m-HfO$_2$(010) with TiN(001) top and bottom electrodes and 3.7 additional O atoms per nm², Hf atom (bonded to 6 O at 1.98 to 2.40 Å; 3.4 Å into the monoclinic HfO2(010) from the electrode's outer plane) in a stack by r2SCAN ΔSCF (remark: atoms' shifts narrowly missed their lab check; one small model of the interface; the shift's zero is unsure by a few tenths of an eV; the frozen core made Hf's shifts 21% too large in test molecules) -> Hf 4f binding energy shift relative to the average in monoclinic HfO$_2$(010) at 3 to 5.5 Å from the metal -0.34 eV
(101) surface of α-cristobalite SiO$_2$ with a single-silanol density of 4.9 nm⁻², etch step (*O)3SiBr + HF(g) + H2O(g) → (*O)2SiBrF + *OH + H2O(g) (HF breaking the Si-O back bond, with H2O as the proton's relay), simulation cell of 1.63 nm² by RPBE//r2SCAN+rVV10 (remark: r2SCAN+rVV10 missed its lab check on barriers; a better way to the gas may need less) -> overall activation barrier including desorption (largest uphill energy difference from any state to a later one) 2.03 eV
initially clean MgO(100) with 0.7 nm⁻² of O replaced, each by 2 Cl, reaction O(surface) + 2 HCl(g) → 2 Cl(surface) + H2O(g), surface area of 1.41 nm² per cell by RPBE//r2SCAN+rVV10 (remark: not checked against measurements) -> average reaction energy from zero to this coverage -0.43 eV
the gas-phase reaction RuI3 + NH3 → RuI2(NH2) + HI by PBE0-D3(BJ) (remark: not checked against measurements) -> reaction enthalpy ΔH$_r$ at T = 298 K 85.1 kJ/mol, entropy of reaction, ΔS$_{rxn}$ (T = 298 K, P = 1 bar) -11 J/(mol K)
orthorhombic ZrHfO$_4$ in Cmmm, No. 65, interstitial Si atom ($\mathrm{Si_{i}}$) by r2SCAN with HSE06 band edges (remark: a lower state may be missing; an unsure finite-size correction; the host's gap may be too narrow) -> (+2/+4) transition level above the valence band 4.12 eV, (+2/+4) transition level below the conduction band 1.18 eV
wurtzite AlN with 16.7% Mg and 16.7% Zr on the cation sublattice, (0001) thin film under -1% biaxial strain, one quasirandom Al$_{32}$Mg$_8$Zr$_8$N$_{48}$ supercell by r2SCAN (remark: the same calculation in r2SCAN+rVV10 missed its lab check) -> electromechanical coupling coefficient k_t² 12.4 %
the second intermediate in the aqueous cleavage of the Si-O bond of SiF3-OSO2OH (a cluster model of SiO2 in sulfuric acid) by H3PO4, 3 further explicit waters, etchant at 1 mol/L, associative path; at this point: adduct by B3LYP-D4/C-PCM -> silicon–oxygen separation along the bond to the leaving group 1.818 Å
freestanding polar orthorhombic (Pmn2_1) HfO$_2$ (110) slab with 5 cation layers, indexed to lattice parameters 3.4, 5.1 and 3.8 Å, clean slab with relaxed in-plane lattice vectors, areas of the bulk-truncated slab by one-shot HSE06 on r2SCAN+rVV10 orbitals and geometries (remark: not checked against measurements) -> parent-crystal ΔE vs. bulk monoclinic (P21/c) 136.2 meV per cation